subsurface N migration toward the (111) surface of Ir, nitrogen overlayer of 5.2 atoms/nm² (3 per cell), most loosely bound atom migrating from its most stable interstitial site in the top 2.15 Å to its most stable adsorption site, others left adsorbed by RPBE + harmonic transition-state theory on rescaled rev-vdW-DF2 geometries and vibrations (remark: not checked against measurements) -> log₁₀(k/s⁻¹) at 200 °C 8.7, log₁₀(k/s⁻¹) at 300 °C 9.5, log₁₀(k/s⁻¹) at 400 °C 10.0
ordered In₀.₁₂₅Al₀.₈₇₅N (Cm), Liᵢ defect, ordered alloy, chemical potentials referenced to the elemental phases by rev-vdW-DF2 with HSE06 band edges (remark: a lower state may be missing; not checked against measurements) -> formation energy with the Fermi level at midgap 0.55 eV, defect charge state q (EF at midgap) 1 e
an N dangling bond (backed by three Ga) near the interface of HfO2 on GaN(0001), 1.3 Å into the GaN from interface 2, the N face, (000-1), of GaN against HfO2, Fermi level at the VBM of GaN, against H2 molecules by DFT (r2SCAN) (remark: one site in one model; not checked against measurements) -> defect formation energy with the hydrogen-passivated site as the starting structure, charge 0 2.23 eV, defect formation energy with the hydrogen-passivated site as the starting structure, charge -1 3.21 eV
gas-phase dissociation ZnMe(dmp) → ZnMe + dmp, dmp: 3-dimethylaminopropyl by PBE0-D3(BJ)//ωB97X-D3(BJ) (remark: not checked against measurements) -> energy required to break the bond at T = 0 K 3.18 eV